Compound	Space group	Case	Theory	Remark	Result
Ti2NbAl9	Immm, #71	neutral V(Al) center (site 3 of 4), 36-atom host supercell	r2SCAN	-	average DOS within approximately ±0.4 eV of the Fermi level 0.426 states/eV per atom
AuCuSn2	P3m1, #156	As(Sn) center (site 4 of 8), 1 out of 24	PBEsol	-	average DOS within approximately ±0.4 eV of the Fermi level 0.352 states/eV per atom
Ti4NiCu3	Pmm2, #25	-	PBEsol	-	ΔHf -0.20 eV atom⁻¹
NbInS2(11-20) surface	P-6m2, #187	thickness t = 6.6 Å	HSE12s	-	work function 4.35 eV
GeSiO4	Cmmm	-	TASK	-	calculated band gap Eg 5.21 eV
Pb2CdS3(100) surface	Imm2, #44	thickness t = 6.3 Å	PBEsol	-	E_surf 0.62 J/m²
Mg3Zn2Sn	P4/mmm, #123	-	PBEsol+D3(BJ)	doubtful: it includes the strain energy of another functional's geometry	ΔHf -0.10 eV atom⁻¹
Pd2CuAl	I4/mmm	-	PBEsol	-	lowest zone-center optical phonon frequency (negative if imaginary) 121.5 cm^-1
Ba2PtGa(11-20) surface	R3m, #160	thickness t = 6.7 Å	r2SCAN	-	work function 2.43 eV
Fr2Ni3S4(110) surface	Fmmm, #69	thickness t = 7.6 Å	r2SCAN	-	net spin moment 0.15 μB per atom
NaBiTi2O6	P4mm	-	r2SCAN	doubtful	c 4.404 Å
Ba2HfZrSn4O14	C2	-	MACE-MPA-0 (machine-learned potential)	-	shear modulus (VRH average) 27.84 GPa; Young's modulus E in the Hill approximation 73.47 GPa; largest normal-mode wavenumber at the simulation cell's Brillouin-zone center 727.1 cm^-1; ΔE_mix vs. C2 BaZrSn2O7 and C2 BaHfSn2O7 0.142 meV atom⁻¹; Hill-averaged Poisson ratio 0.319; longitudinal sound speed in the polycrystalline material 4.327 km s⁻¹
AgZn2GaSe4	Pm, #6	Pb(Ga) center, 1 out of 4	HSE06	-	calculated width of the largest electronic gap close to EF 1.419 eV; calculated ε(lowest unoccupied) − ε(highest occupied) 0.000 eV
CsCu4Se3	P4/mmm, #123	neutral V(Cu) center, 32-atom host supercell	HSE06	-	average DOS within approximately ±0.4 eV of the Fermi level 0.383 states/eV per atom
C40 CrSi2	P6222	Bi substituting for Si, 1 in 18	optB86b-vdW	-	net magnetic moment of the simulation cell (spin only) 0.937 Bohr magnetons; maximum local spin moment 0.197 Bohr magnetons
Mn2CoNi(100) surface	I-4m2, #119	thickness t = 5.2 Å	HSE06	doubtful: the run may have ended in a false, metastable or unconverged electronic or spin state	average DOS within approximately ±0.2 eV of the Fermi level 0.209 states/eV per atom; spin polarization around the Fermi energy 36.36 %
NiCu4Ag2Zn	P4/mmm, #123	-	MACE-MPA-0 (machine-learned potential)	-	shear modulus (VRH average) 40.13 GPa; Young's modulus E in the Hill approximation 107.8 GPa; second-order elastic constant C11 180.8 GPa; second-order elastic constant C12 57.16 GPa; second-order elastic constant C13 104.6 GPa; second-order elastic constant C33 135.6 GPa
Cr23C6	Fm-3m, #225	Ge(Cr) center (12-fold site), 1 out of 23	optB88-vdW	-	average DOS within approximately ±0.4 eV of the Fermi level 0.809 states/eV per atom
ε-FeSi	P213	(001) surface, 6.6 Å film	PBEsol	-	net spin moment 0.33 μB per atom
LaPd2Sn2(010) surface	C2/m, #12	thickness t = 6.8 Å	r2SCAN	-	average DOS within approximately ±0.2 eV of the Fermi level 0.643 states/eV per atom
Au2AgZn	P4/mmm, #123	-	PBEsol	-	bulk modulus B 143 GPa
CdZn3Sn2O8	R-3m, #166	neutral Cd(Sn) center, 28-atom host supercell	r2SCAN	-	net magnetic moment of the simulation cell (spin only) 2 Bohr magnetons; maximum local spin moment 0.401 Bohr magnetons
Pt4Ni5	C2/m	-	EAM (force field)	-	shear modulus (VRH average) 55.27 GPa; Young's modulus E in the Hill approximation 152.4 GPa; Hill-averaged Poisson ratio 0.378; longitudinal sound speed in the polycrystalline material 4.195 km s⁻¹; transverse elastic wave velocity in the polycrystal 1.856 km s⁻¹; Debye temperature from elastic constants 269.8 K
D019 MoIr3	-	In(Mo) center, 1 out of 6	PBEsol	-	ΔE_sub 1.26 eV